At the TPSS level, HfTa2Fe3 (P4/mmm, no. 123) (keeping the NbTa2Fe3 lattice) shows a density of states within about 0.2 eV of the Fermi level of 0.719 states/eV per atom, a spin polarisation near the Fermi level of 68.15 % and a largest spin moment on one atom of 1.057 μB.
At the SOGGA level, PtAg3 (P63/mmc) (started as P63/mmc) shows a density of states within about 0.2 eV of the Fermi level of 0.297 states/eV per atom and an energy relative to the I4/mmm structure of 183.8 meV/atom.
According to GGA-PBEsol, FePd5 (R32, no. 155) has a density of states within about 0.2 eV of the Fermi level of 0.858 states/eV per atom, a spin polarisation near the Fermi level of -49.83 % and a largest spin moment on one atom of 3.276 μB.
According to HSEsol, USiS (P4/nmm, no. 129) has a density of states within about 0.2 eV of the Fermi level of 0.222 states/eV per atom, a spin polarisation near the Fermi level of 28.22 % and a largest spin moment on one atom of 1.854 μB.
At the vdW-DF-C09 level, WRuCu (I4mm, no. 107) (+1% biaxial strain parallel to (110)) shows a density of states within about 0.2 eV of the Fermi level of 0.938 states/eV per atom and a mean Fermi velocity of 2.154 10⁵ m/s.
According to vdW-DF-C09, Mo2IrCo2Pt3 (Pmm2) has a density of states within about 0.2 eV of the Fermi level of 1.104 states/eV per atom, a spin polarisation near the Fermi level of -11.95 % and a largest spin moment on one atom of 1.556 μB.
At the GGA-PBEsol level, Pd6SbTe2 (I4mm) (at 7.5 GPa) shows a density of states within about 0.2 eV of the Fermi level of 0.598 states/eV per atom.
At the r²SCAN level, Ca2HfBiO6 (R3, no. 146) shows a density of states within about 0.2 eV of the Fermi level of 0.364 states/eV per atom.
According to HSE, Sr2Cu3O5 (Cmmm, no. 65) (ε_[100] = -0.8%, uniaxial) has a density of states within about 0.2 eV of the Fermi level of 0.233 states/eV per atom, an energy relative to the unstrained cell of 0.006 meV/atom and a uniaxial stress, positive in tension of -0.197 GPa.
According to MS0, MnGeS4 (C2/m, no. 12) has a density of states within about 0.2 eV of the Fermi level of 0.097 states/eV per atom, a spin polarisation near the Fermi level of -4.34 % and a largest spin moment on one atom of 2.930 μB.
According to r²SCAN, Ga3S4 (C2/m, no. 12) has a density of states within about 0.2 eV of the Fermi level of 0.162 states/eV per atom.
According to HSE, Cd2LuPt (Cmcm, no. 63) has a density of states within about 0.2 eV of the Fermi level of 0.303 states/eV per atom.
According to PBEsol+SOC, a sheet of WNI has a density of states within about 0.2 eV of the Fermi level of 0.520 states/eV per atom.
At the AM05 level, NaLaTa2O6 (Fm-3m) shows a density of states within about 0.2 eV of the Fermi level of 0.290 states/eV per atom.
According to LDA, ordered Hf0.5Ti0.5Cl3 (Fm-3m, no. 225) has a density of states within about 0.2 eV of the Fermi level of 0.657 states/eV per atom, a spin polarisation near the Fermi level of 73.63 % and a largest spin moment on one atom of 1.216 μB.
According to WC, Zn3GeO (Pm-3m, no. 221) has a density of states within about 0.2 eV of the Fermi level of 0.323 states/eV per atom.
At the r²SCAN level, LaO2 (Fm-3m, no. 225) (remark: doubtful: a missing or small moment may come from starting with too little spin, or none) shows a density of states within about 0.2 eV of the Fermi level of 1.902 states/eV per atom, a mean Fermi velocity of 1.621 10⁵ m/s and an energy relative to the C2/m structure of 354.3 meV/atom.
According to GGA-PBEsol, TaV2C (Cmcm, no. 63) has a density of states within about 0.2 eV of the Fermi level of 0.450 states/eV per atom.
At the HSE level, Nb3WCo2Ge3 (Amm2, no. 38) shows a density of states within about 0.2 eV of the Fermi level of 0.359 states/eV per atom, a spin polarisation near the Fermi level of -8.82 % and a largest spin moment on one atom of 1.634 μB.
According to HSE, Si5C3 (P-4m2, no. 115) (at p = 1.5 GPa) (remark: doubtful) has a density of states within about 0.2 eV of the Fermi level of 0.158 states/eV per atom.
At the revTPSS level, V3WCN2 (Imm2, no. 44) shows a density of states within about 0.2 eV of the Fermi level of 0.571 states/eV per atom.
According to r²SCAN, NbIr2 (Fd-3m) has a density of states within about 0.2 eV of the Fermi level of 1.232 states/eV per atom, a shear modulus (Hill average) of 132.8 GPa, a Young's modulus (Hill average) of 347.6 GPa, an elastic constant C11 of 437.1 GPa, an elastic constant C12 of 236.7 GPa and an elastic constant C44 of 160.2 GPa.
At the optB88-vdW level, Cs2NaTiCl6 (Fm-3m, no. 225) (remark: doubtful: the average over energy may be far from the value at the Fermi level itself, and can even change the other way) shows a density of states within about 0.2 eV of the Fermi level of 0.764 states/eV per atom.
According to optB88-vdW, PtFePdNi (P2/m, no. 10) has a density of states within about 0.2 eV of the Fermi level of 1.015 states/eV per atom, a mean Fermi velocity of 2.964 10⁵ m/s, a spin polarisation near the Fermi level of -63.45 % and a largest spin moment on one atom of 2.988 μB.